Simulation summary

| Compound | Case | Functional | Remark | Result |
|---|---|---|---|---|
| amorphous InGaZnO4 | O atom (neighbours Zn at 2.00 Å (which has 4 O), In at 2.15 Å (6 O), In at 2.16 Å (6 O), In at 2.20 Å (6 O)), defect-free, quenched sample 2, 1 eV broadening, energy scale calibrated to ZnO's measured peak | r2SCAN with a full core hole | such values missed their lab check; a learned potential made the glass | E_onset (O K-edge, σ = 0.25 Mb) 531.91 eV; E_centroid (O K-edge XAS, 528–548 eV) 538.45 eV; X-ray absorption peak energy Ep (O K edge, 1st of 3 peaks) 533.9 eV; absorption peak position E_peak at the O K edge (peak 2 of 3) 537.7 eV; O K-edge photoabsorption peak location (no. 3 of 3) 539.9 eV |
| α-quartz silica | Sn_Si defect, net spin 0 μB at charge 0 and 1 μB at charge -1 | DD-r2SCAN | the same atoms are lower as another defect | acceptor ionization energy (0/−) 8.06 eV; E_CBM - E(0/−) 2.52 eV |